{"compound": "underdense amorphous InGaZnO4 of density 5.53 g/cm³", "system": "O atom (bonded to 2 In and 1 Zn at 1.93 to 2.11 Å), quenched, defect-free, sample ID 3", "method": "HSE06 on r²SCAN geometries", "remark": "such values missed their lab check; a learned potential made the glass", "C_Q(¹⁷O) [MHz]": 5.46}